Calculated properties

SnSi5 (I-4m2); DFT-PBEsol; volume 22.1 Å³ per atom
Zr2Ta3C5 (No. 139); DFT-PBEsol; volume 11.6 Å³ per atom
Hf2CaSrO6 (No. 123); MACE-MPA-0+D3(BJ) (machine-learned potential); volume 13.8 Å³ per atom
Zr4CuLiSb6 (No. 121), -1% uniaxial strain along [110]; vdW-DF-cx; volume 22.3 Å³ per atom